Calculated properties

- MoFePt2 (P4/mmm, tetragonal), (110)-oriented surface, film thickness 5.7 Å: PBEsol magnetic moment per atom 0.75 μB/atom
- Fe2VSe4 (C2/m), sheet, 2 layers: rev-vdW-DF2 magnetic moment per atom 0.89 μB/atom